Simulation summary

Within HSE, BaSrHfGeO6 (Pmmm) is found to have a computed bandgap of 5.06 eV.
FrHgSb (P63/mmc) was studied in optB86b-vdW, where its computed bandgap equals 0.00 eV.
Li2BaSiS4 (I-42m) was studied in HSE, where its computed bandgap equals 3.71 eV.
Within r2SCAN+rVV10, La3NbSb5 (P63/mcm) is found to have a computed bandgap of 0.00 eV.
Within HSE, orthorhombic LaInO3 (Pnma) is found to have a computed bandgap of 4.31 eV.
Within HSE, LuSI (Pmmn) is found to have a computed bandgap of 3.56 eV.
CsHf(OH)5 (P-1) was studied in r²SCAN, where its computed bandgap equals 4.75 eV.
Within DD-r2SCANH with spin-orbit coupling, KIBr4 (I4/mcm) is found to have a computed bandgap of 2.92 eV.
Within HSE, RbCuZnI6 (P2) is found to have a computed bandgap of 1.57 eV.
Al2TeS4 (I4/m) was studied in HSE, where its computed bandgap equals 2.53 eV.
LiAgNb2O6 (R3) was studied in r2SCAN+rVV10, where its computed bandgap equals 2.52 eV.
ThTl (Fm-3m) was studied in r²SCAN, where its computed bandgap equals 0.00 eV.